removal of one neutral chlorine atom from gaseous NbCl5(C2H4)⁻ to leave NbCl4(C2H4)⁻ by ωB97M-V//ωB97X-D3(BJ) (remark: not checked against measurements) → energy of dissociation at 0 K 3.13 eV
Ge monovacancy in the vicinity of the Si0.75Ge0.25(001)/SiO2 interface with Si0.75Ge0.25 epitaxially strained to Si, 2.1 Å inside the Si0.75Ge0.25 at interface 1, a site bonded to 1 Ge and 3 Si, Fermi level at Si0.75Ge0.25 VBM, with Ge as reservoir by HSE06 (remark: one site in one model; the defect moves or rebonds away from this site; includes a wider rearrangement of the stack; its rebonding leaves an atom further out short of a bond; not checked against measurements) → ΔHf (q = +1) 2.14 eV, ΔHf (q = -1) 2.40 eV
As substituting for Ga near the interface of HfO2 on GaAs(110), 1.1 Å into the GaAs from interface 2, the lower (110) face of GaAs against HfO2, at a site bonded to 3 As + 1 O, Fermi level at the VBM of GaAs, against grey As and α-Ga by r2SCAN (remark: one site in one model; includes a wider rearrangement of the stack; not converged with the cell's size; not checked against measurements) → ΔHf (q = -1) 2.94 eV
La,H-codoped t-HfO2 (P42/nmc) with 6.25% La on the cation sublattice and 3.12% H on the anion sublattice, σ = 0, single SQS configuration, Hf30La2O62H2 by r²SCAN+rVV10 (remark: this method missed its lab check; the tetragonal cell is distorted, and is tetragonal only on average) → ΔE vs. Pca2_1 63.9 meV per formula unit
clean NiSi(010) slab (Miller indices referred to the Pnma cell with b shortest), Cl atom (bonded to Si of the surface; one of 2 alike) of intact adsorbed InCl3, 0.89 nm⁻² coverage by RPBE ΔSCF on r²SCAN+rVV10 geometries (remark: its lab check passed, but had no case like this; the thin slab distorts; the surface is metastable, as it has a lower form; partly dissociated, with a bond stretched by over 18%; at best metastable, as a reacted form is lower) → Cl 2p3/2 core-level binding energy (CLBE, Fermi-level reference, aligned to one measured peak) 198.89 eV
gaseous Rh(allyl)(CO)2, name: (allyl)dicarbonylrhodium by binary-encounter-Bethe (BEB) theory on G0W0 levels//ωB97X-D3(BJ) (remark: not checked against measurements) → maximum total electron ionization cross section σ_max 20.9 Å², position of the maximum in the electron ionisation cross-section 79 eV
amorphous Si2N2O terminated with 1.7 NH2, 3.4 OH and 3.4 NH groups per nm², etch step (*N)(*O)2Si(NH2) + HCl(g) → (*N)(*O)2SiCl + NH3(g) (HCl replacing NH2), attack on the 1.71 Å bond of the Si with pre-reaction bonds to O (1.63, 1.64 Å) and N (1.71, 1.72 Å), in a cell of 1.18 nm² by transition-state theory on rev-vdW-DF2//r²SCAN+rVV10 (remark: r2SCAN+rVV10 missed its lab check on barriers; a higher saddle may lie on the way; a proton is already shared or passed in the adsorbed state; its edge-sharing tetrahedra may be unusually reactive; one patch of a glass that a learned potential made; one site of one small amorphous model; the saddle covers only a later part of the step; the surface is metastable, as it has a lower form) → base-10 logarithm of the first-order rate constant in s⁻¹ for reaction of the adsorbed reactant at 25 °C 2.6, base-10 logarithm of the first-order rate constant in s⁻¹ for reaction of the adsorbed reactant at 250 °C 7.0, base-10 logarithm of the first-order rate constant in s⁻¹ for reaction of the adsorbed reactant at 600 °C 9.4
amorphous InGaZnO4 with 6.9 OH per nm², band of the O-H stretch of OH bonded to two Zn (mixed with the O-H stretch of OH bonded to Ga and In; one mode per cell) at the reacting site after the step O-H* + O-SiH3* → (O)2SiH2* + H2 (earlier: SiH3(NiPr2) binds at O-H and loses NiPr2 as HNiPr2), 1.2 nm² cell by r²SCAN+rVV10 (remark: such values missed their lab check in r2SCAN+rVV10; one small patch, and a learned potential made the glass; the product may have lower forms) → harmonic frequency 3769 1/cm, anharmonic frequency (Morse estimate) 3580 1/cm, vibrational wavenumber in the harmonic approximation with hydrogen exchanged for deuterium 2744 1/cm
a-Al2O3 (7.2 OH/nm²), Si atom (in a molecule with no bond to the surface; bonded to 3 H and N) of intact adsorbed SiH3(NiPr2), 0.90 nm⁻² coverage by PBEsol ΔSCF on r²SCAN+rVV10 geometries (remark: not checked against measurements; one small patch, and a learned potential made the glass; the surface is metastable, as it has a lower form) → Si 2p3/2 CLS (reference: Si bonded to 3 H and N in SiH3(NiPr2) gas) -0.32 eV
threefold-coordinated C with one dangling bond and three C neighbours, near the SiO2/diamond(111) interface, 0.9 Å into the diamond from interface 1 by HSE06 (remark: one site in one model) → net spin moment of the cell at charge 0 1 Bohr magnetons, shortest interatomic distance from the C atom to a bonded neighbor, C, charge state 0 1.492 Å, IAO charge of the C atom, charge state 0 0.00 e, Hirshfeld spin on the main spin-bearing atom, C, q = 0 0.61 Bohr magnetons
hydroxylated monoclinic HfO2(-111) surface bearing 2.3 terminal OH and 2.3 bridging OH per nm², reaction O-H* + BBr3 → O-BBr2* + HBr (first ligand exchange), simulation box cross-sectional area: 1.31 nm2 by r²SCAN+rVV10 → net change over the step in the simulation cell's out-of-plane dipole (positive outwards, initial surface to final surface, any gas-phase product removed) -0.03 e Å
wurtzite BeO [P63mc], Ce on Be's site, in the growth that favours it most, with chemical potentials relative to the elements of -0.45 eV for Ce and -0.13 eV for Be by r²SCAN with HSE06 band edges (remark: an unsure finite-size correction; not checked against measurements) → formation energy (charge +2, Fermi level at VBM) -2.06 eV, formation energy (charge -4, Fermi level at VBM) 44.80 eV
reaction Ni(CO)4* → Ni(CO)3* + CO* on Ni-terminated δ-Ni2Si(100) (axes b < a < c) precovered with 2.9 N(CH3)2 per nm², slab area 1.05 × 10⁻¹⁴ cm² per cell by harmonic transition-state theory on RPBE//rev-vdW-DF2 (remark: the layer rearranges into a higher form than its reference, and a lower one may exist; an adsorbed state may be short-lived; it may split as it lands; the saddle is mainly another motion than the bond's breaking; may be too fast, as any rise to the separated fragments isn't counted; the reactant is unbound in this method, so this means little) → lg(k_fwd/s⁻¹) at 200 °C 12.7, lg(k_fwd/s⁻¹) at 300 °C 12.7, lg(k_fwd/s⁻¹) at 400 °C 12.7
second TS of hydrolytic Si–O bond scission by H2O in aqueous Si(OH)3-OSi(OH)3 (a molecular model of SiO2), 6 further explicit waters, in pure water, associative path; at this point: H transfer by ωB97M-V/SMD//B3LYP-D4 → Si-O WBO (bond to leaving group) 0.61, intrinsic atomic orbital partial charge on the central silicon atom 1.87 e, IAO partial charge of the leaving oxygen atom -1.01 e
rutile (titanium(IV) oxide), nickel replacing titanium (Ni_Ti), charge +2, spin 1, about Cs symmetry, nucleus: O with 1 Ni at 1.87 Å and 2 Ti at 1.93 to 2.10 Å, 2.6 Å from the atom with the most spin by r²SCAN on HSE06 geometries (remark: a lower, rearranged state exists; the ground state is unsure; in a test radical the isotropic part was over 25% off the all-electron value) → a_iso(¹⁷O) -5.79 MHz, axial component of the ¹⁷O hyperfine tensor, (A∥ − A_iso)/2 2.89 MHz
the gas-phase ligand exchange Si(OCH3)4 + GeH4 → SiH(OCH3)3 + GeH3OCH3 by CCSD(T)//ωB97X-D3(BJ) (remark: not checked against measurements) → enthalpy change from reactants to products at 298 K 101.9 kJ/mol
MoCl2/Mo3Si(110) (Si-terminated, Si precoverage 17.7 nm⁻²), slab area 1.35 × 10⁻¹⁴ cm² per cell by rev-vdW-DF2 (remark: the surface itself rearranges; an adsorbed state may be short-lived; the search may have missed a lower arrangement of the layer) → q_Bader(ads) -0.68 e, Δφ on adsorption 0.37 eV, maximum harmonic vibrational wavenumber of the adsorbate 323 1/cm
gas-phase reaction AlMeF2 → AlMeF + F by a collision-limit estimate on ωB97M(2)//PBE0-D3(BJ) (remark: not checked against measurements) → log10 of the upper limit to the high-pressure-limit rate constant (s⁻¹) at 200 °C -55.2, log10 of the upper limit to the high-pressure-limit rate constant (s⁻¹) at 300 °C -42.6, log10 of the upper limit to the high-pressure-limit rate constant (s⁻¹) at 400 °C -33.7
first intermediate in the aqueous cleavage of the Si-B bond of Si(OH)3-BH3⁻ (a cluster model of boron-doped silicon) by F⁻, 3 further explicit waters, etchant at 1 mol/L, dissociative path; at this point: with the bond whole by ωB97M-V/SMD//B3LYP-D4 (remark: continuum solvation is poor at so high a charge) → Si-B WBO (bond to leaving group) 0.18, intrinsic atomic orbital partial charge on the central silicon atom 1.83 e, IAO partial charge of the leaving boron atom -0.36 e
splitting of adsorbed CH2OH into adsorbed HCHO and one hydrogen adatom on the nitrogen-terminated (10-11) plane of epsilon-phase TaN by r²SCAN+rVV10//rev-vdW-DF2 (remark: the same calculation in rev-vdW-DF2 missed its lab check) → activation energy (Ea) relative to the adsorbed reactant state 0.40 eV
W2C [P-31m], Pt migration by the vacancy mechanism, on W's site, paired with a vacancy of W by r2SCAN (remark: this method missed its lab check) → diffusion activation energy at constant vacancy concentration 2.58 eV
alpha-quartz SiO2 [P3221], F on O's site next to Sn on Si's site, net spin 1 μB at charge 0 and 0 μB at charge -1, in a metastable form at charge -1 by r2SCAN (remark: it has rearranged away from the named sites; this method missed its lab check) → (−/0) thermodynamic transition level above the valence band edge 3.73 eV, (−/0) thermodynamic transition level below the conduction band edge 2.88 eV
cobalt monoaluminide [#221], disorder due to antisite defects, Bragg–Williams order parameter 0.91, with 1 for perfect order and 0 for complete disorder, initialized ferromagnetically by PBEsol (remark: from only two cells; a cell was relaxed with other moments than it ended with) → mass per unit volume 6.27 g/cm^3, (V − V_perfect)/V_perfect at equal number of lattice sites (uncertainty ≥ 0.5 pp) 1.4 %
aqueous Si(GeH3)(OH)2-GeH3 + F⁻ reaction (Si–Ge cleavage, SiGe cluster model), 4 additional explicit H₂O, etchant at 1 mol L⁻¹, associative reaction path by LC-ωPBE-D3(BJ)/SMD//B3LYP-D4 (remark: this method missed its lab check; ωB97M-V's barriers for Ge and SiGe are far above those from measured etch rates) → activation free energy at 25 °C (largest rise from the reactants or any earlier minimum) 47.9 kJ/mol, lg(k/s⁻¹) per bond from Eyring theory at 25 °C and c(etchant) = 1 mol/L 4.4
regular Hf atom (as a self-trapping site) near the interface of HfO2/SiO2 on Si(110), 1.8 Å into the amorphous HfO2 from interface 3, the second interface of SiO2 with HfO2, at a site bonded to 5 O, Fermi level at the VBM of Si by r2SCAN (remark: one site in one model; not checked against measurements) → E_f(q = 0) relative to the neutral as-built site 0.00 eV
gas-phase protolysis MoCp2Cl2 + N2H4 → Mo(NH2NH)CpCl2 + CpH by ωB97M-V//ωB97X-D3(BJ) (remark: this method missed its lab check on transition metals' reaction enthalpies) → enthalpy change from reactants to products at 298 K 26.3 kJ/mol, ΔG of reaction at 100 °C and 1 bar 16.0 kJ/mol, ΔG of reaction at 200 °C and 1 bar 13.1 kJ/mol, ΔG of reaction at 300 °C and 1 bar 10.3 kJ/mol, ΔG of reaction at 400 °C and 1 bar 7.4 kJ/mol
zirconium(IV) carbide [#225], Sn in solid solution, chemical potentials bounded by the elemental phases or spontaneous vacancy formation, competing compounds not considered by PBEsol on r²SCAN geometries (remark: not checked against measurements) → activation energy for interstitial diffusion at equilibrium under Zr-rich conditions, referenced to the most stable site 7.69 eV, activation energy for interstitial diffusion at equilibrium under C-rich conditions, referenced to the most stable site 8.25 eV
initially clean Al(110) with 8.9 O atoms added per nm², recoil ejection of O from the surface, outward normal impulse on an outermost oxygen atom bound to the surface via 2 aluminum neighbors, 0.90 nm² simulation cell at 0 K by r²SCAN molecular dynamics (remark: this method missed its lab check on differences between elements' cohesive energies; from the kinematics of one elastic head-on hit from behind, so not a sputtering threshold) → kinematic minimum of the He ion energy for producing the threshold recoil 16.7 eV, kinematic minimum of the Ne ion energy for producing the threshold recoil 10.9 eV, kinematic minimum of the Ar ion energy for producing the threshold recoil 13.1 eV, kinematic minimum of the Kr ion energy for producing the threshold recoil 19.9 eV, kinematic minimum of the Xe ion energy for producing the threshold recoil 27.7 eV, threshold electron energy for knock-on ejection 72.9 keV
amorphous Ga-Zn mixed oxide with a molar Ga-to-Zn ratio of 2:1, Ga atom (bonded to 4 O at 1.82 to 1.91 Å), defect-free, melt-quenched sample 7 by LAK on r²SCAN geometries (remark: such values missed their lab check; a learned potential made the glass) → NQCC C_Q for Ga-71 19.8 MHz
diamond-cubic germanium [#227], carbon–nitrogen complex (C_Ge–N_Ge), net spin moment: 1 μB for charge -2, 0 μB for charge -3 by HSE06 (remark: it has rearranged away from the named sites; one charge is never the lowest (negative U); depends on the cell's size; such energies were too low in their lab check) → Eem for electron capture at q = -2 (vertical, if radiative) 0.06 eV, vertical optical transition energy for electron ionization at q = -3 0.26 eV, photon energy of vertical emission on hole capture at charge -3, if radiative 0.53 eV, vertical optical ionization energy, hole to the valence band, initial charge state -2 0.74 eV
ordered Hf0.5Zr0.5O2 [#7], nitrogen–strontium complex (N_O–Sr_Hf), alloy with ordered site occupancies, energetically preferred defect structure taken separately for each charge by r2SCAN (remark: the supercell may bias an open shell's anisotropy; not checked against measurements) → dE_f/dε for biaxial strain in the (001) plane, tension positive, q = 0 -231 meV/%, strain derivative of the defect formation energy under uniaxial tension along [100], charge state 0 -97 meV/%
Cl loss from TaCl5* to give TaCl4* and Cl* on the Si-terminated (10-12) facet of TaSi2 already carrying 17.7 Ta adatoms per nm², slab area 1.53 × 10⁻¹⁴ cm² per cell by r²SCAN+rVV10//rev-vdW-DF2 (remark: the same calculation in rev-vdW-DF2 missed its lab check on clean surfaces' barriers; the layer has a lower arrangement that the search missed; the surface itself rearranges) → ETS relative to the gas-phase reactant -6.74 eV, transition-state energy relative to that on the clean surface, both referenced to the gas phase -5.16 eV